Calculated properties

Task: estimate the PBEsol result for Ti₃RuCd₂ intermetallic (No. 123).
Answer: magnetic moment 0.09 μB/atom

Q: What does r²SCAN give for InGaS2 (C2/c)?
A: The hole mass (harmonic mean over directions) is 0.625 m_e.

Q: What does HSE06 give for SrPdRuGe₂ (strontium palladium ruthenium germanide) (No. 119)?
A: The theoretical band gap is 0.00 eV.

Q: What does r²SCAN give for NiPt₅Cu₄Ga₂ intermetallic (No. 12)?
A: The lattice constant a is 7.883 Å, the lattice constant b is 6.998 Å, the lattice constant c is 6.152 Å, the density is 14.74 g/cm³, the mean distance to the nearest neighbour is 2.597 Å and the β of the conventional cell is 108.6 °.